formula, case, theory, remark, quadrupole coupling constant C_Q of ¹¹⁵In [MHz]
amorphous In-Zn oxide (In:Zn = 5:1), "In atom (bonded to 5 O; 3.74 Å from the defect) at interstitial H (charge -1; as a hydroxyl; nearest metals Zn at 2.5 Å, In at 2.7 Å, In at 2.9 Å, In at 2.9 Å and In at 3.1 Å)", HSE06 on r2SCAN geometries, "such values missed their lab check, which had only other elements; a learned potential made the glass; it may ionize in a larger cell; metals trap two of the electrons, and in HSE06 such forms are almost never as stable as charge +1; includes a lasting rearrangement of the glass", 244